[r2SCAN+rVV10] monolayer PbI2 on VS2: energy per unit area to separate the interface into unrelaxed slabs = 0.211 J m⁻², interlayer distance = 3.489 Å, contact work function = 5.640 eV, vacuum level change (sheet-covered minus bare surface) = -0.185 eV
[r2SCAN with HSE06 band edges] ScIn3/AlGaSb2(110) (remark: this method failed its lab check): barrier height ΦBn = 0.28 eV, barrier height ΦBp = 0.57 eV
[DFT (r2SCAN)] P solute in Ti: SFE change per unit solute content = -33.573 mJ/m² per at.%, stacking-fault energy γSF of the unalloyed metal = 349.498 mJ/m², lattice volume expansion per solute atom = -9.820 Å3
[r2SCAN+rVV10 with HSE06 band edges] I41/a SrAu2O4(100) on Fd-3m ZnGa2O4(111): valence band step from ZnGa2O4 to SrAu2O4 = 0.12 eV, conduction band step from ZnGa2O4 to SrAu2O4 = -1.17 eV
[r2SCAN+rVV10] CoAl(110) on YOF(0001) (rhombohedral oxyfluoride structure): interfacial distance = 2.32 Å
[r2SCAN+rVV10 with HSE06 band edges] Sn(110) (I4_1/amd) contact on Sb2Se3(100) (Pnma) (remark: this method failed a lab check: a barrier's change between two metals on one substrate): barrier height ΦBn = 0.17 eV, barrier height ΦBp = 1.17 eV
[DFT (r2SCAN)] Mo3S4/6H-SiC(000-1): interfacial energy σ = 1.93 J m⁻²
[r2SCAN+rVV10] Pm-3m RuAl(100) on P-421m BaS3(001): shortest nearest-neighbor distance across the interface = 2.27 Å, interface dipole barrier = -0.38 eV